Computed values

1. Ba4HgFe3(SO4)8 [P-3]: r2SCAN+U density 4.18 g/cm³, energy above competing phases 32 meV/atom
2. BaRhPdInPb [P4/nmm], (201)-oriented surface: r2SCAN work function 3.23 eV
3. CdZn2Sn3N6 [Pc], (100)-oriented surface: r2SCAN+rVV10 surface energy 1.76 J/m2
4. RbCa2Mo2ReO12 [C2/c]: r2SCAN calculated band gap 3.45 eV
5. Ta2Be17 [R-3m]: r2SCAN shear modulus 168 GPa, Young's modulus 366 GPa; vs expt.: Young's modulus 310 GPa (266 K)
6. ilmenite magnesium titanium trioxide: HSE06+D3 net magnetic moment 0.00 μB/atom
7. Hf2TiGe2 [P4/mbm], (111) surface: r2SCAN work function 4.24 eV
8. TaTe2 [C2/m]: r2SCAN+D4 density 8.95 g/cm³, energy above competing phases 11 meV/atom, states at Fermi level 0.38 per eV per atom; vs expt.: TaTe2 (monoclinic, C2/m): density 9.4 g/cm³ (298 K)